DFT results

With vdW-DF-C09, we obtain for a (11-20)-oriented HfLa2MgO6 surface (space group R-3) (11.4 Å thin film) a VBM depth below vacuum of 5.7 eV.

With DFT-HSE06, we obtain for a (1 0 0)-oriented MoTi surface (space group Pmmn) (8.9 Å thin film) a work function φ of 4.6 eV.

Calculations on BiMoO4 (space group Pnc2) with optB86b-vdW yield a total magnetic moment per atom of 0.2 μB per atom.

Calculations on Ga2SrS4 (space group I422) with DFT-HSE06 yield a median energy of optical excitations of 7.563 eV.